r²SCAN run on Al2In4PAs5 (space group P3m1) finished: formation energy from the elements = -0.43 eV atom⁻¹
r²SCAN run on InCaCl3 (space group Cmcm) finished: formation energy from the elements = -2.04 eV atom⁻¹
AM05 run on BaSiCl4F2 (space group I4/mmm) finished: formation energy from the elements = -2.20 eV atom⁻¹
PBEsol run on Li2GeI4 (space group C2/m) finished: formation energy from the elements = -0.99 eV atom⁻¹
OFR2 run on Se4O9 (space group R-3) (remark: doubtful: it includes the strain energy of another functional's geometry) finished: formation energy from the elements = -0.51 eV atom⁻¹
LAK run on SnCdPb4Te6 (space group P-3m1) (remark: doubtful: it includes the strain energy of another functional's geometry) finished: formation energy from the elements = -0.38 eV atom⁻¹
PBEsol run on Ge4SSeTe2 (space group R3m) finished: formation energy from the elements = -0.16 eV atom⁻¹
WC run on InSc2O (space group R-3m) finished: formation energy from the elements = -1.84 eV atom⁻¹
AM05 run on Ga4Li5 (space group P-3m1) (remark: doubtful: it includes the strain energy of another functional's geometry) finished: formation energy from the elements = -0.33 eV atom⁻¹
r²SCAN run on RuRh7 (space group Fm-3m) finished: formation energy from the elements = 0.02 eV atom⁻¹
rVV10 run on Ga3SeS2 (space group P-1) (remark: doubtful: it relaxed to a cell whose proportions differ from the given one's by over 8%) finished: formation energy from the elements = -0.68 eV atom⁻¹
r²SCAN run on SrGa4S7 (space group C2/c) finished: formation energy from the elements = -1.12 eV atom⁻¹
LDA run on Hf4CN3 (space group P-3m1) (remark: doubtful: it includes the strain energy of another functional's geometry) finished: formation energy from the elements = -1.77 eV atom⁻¹
PBEsol run on MnHf2N (space group Cmcm) finished: formation energy from the elements = -0.85 eV atom⁻¹
PET-OMAD-S (machine-learned potential) run on W2NbC2N (space group Amm2) finished: formation energy from the elements = -0.50 eV atom⁻¹
HSE06 run on trivanadium silicide (space group Pm-3m) (remark: doubtful: it includes the strain energy of another functional's geometry) finished: formation energy from the elements = -0.45 eV atom⁻¹; vs measured: V3Si (cubic, Pm-3n): formation enthalpy -154.9 kJ/mol
AM05 run on GaPd6Y (space group P4/mmm) finished: formation energy from the elements = -0.66 eV atom⁻¹
MACE-MPA-0+D3(BJ) (machine-learned potential) run on Tl2Li2STe2Se (space group C2) finished: formation energy from the elements = -0.53 eV atom⁻¹
HSE06 run on ZnIn2MgF6 (space group Fm-3m) finished: formation energy from the elements = -2.46 eV atom⁻¹
PBEsol run on Ti3WN2 (space group Imma) finished: formation energy from the elements = -1.18 eV atom⁻¹
AM05 run on Al6Co4RhAg (space group I4/mmm) (remark: doubtful: it includes the strain energy of another functional's geometry) finished: formation energy from the elements = -0.55 eV atom⁻¹
WC run on Al2Cu2NiPtTi2 (space group P-4m2) (remark: doubtful: it includes the strain energy of another functional's geometry) finished: formation energy from the elements = -0.61 eV atom⁻¹
TM run on fluorite-type CuAl2 finished: formation energy from the elements = -0.09 eV atom⁻¹; vs measured: CuAl2 (I4/mcm): formation enthalpy -9.75 kcal/mol (298 K)
HSE06 run on Pt2B (space group P4/mmm) finished: formation energy from the elements = -0.19 eV atom⁻¹
LDA run on RhW4 (space group I4/mmm) (remark: doubtful: it includes the strain energy of another functional's geometry) finished: formation energy from the elements = 0.20 eV atom⁻¹
vdW-DF2 run on Li3AuCl4 (space group R3m) finished: formation energy from the elements = -1.65 eV atom⁻¹
MACE-MPA-0 (machine-learned potential) run on Ir2In2B (space group Immm) finished: formation energy from the elements = -0.19 eV atom⁻¹
PBEsol run on Na2SnTeO6 (space group R-3) finished: formation energy from the elements = -1.51 eV atom⁻¹
LDA run on V6CN2 (space group P-31m) finished: formation energy from the elements = -1.03 eV atom⁻¹
PET-OMat-S (machine-learned potential) run on Ru2GeSn (space group P4/mmm) finished: formation energy from the elements = -0.11 eV atom⁻¹
r²SCAN run on zirconium monogermanide (space group F-43m) finished: formation energy from the elements = 0.11 eV atom⁻¹
HSE06 run on SnIn5 (space group C2) (remark: doubtful: it includes the strain energy of another functional's geometry) finished: formation energy from the elements = 0.04 eV atom⁻¹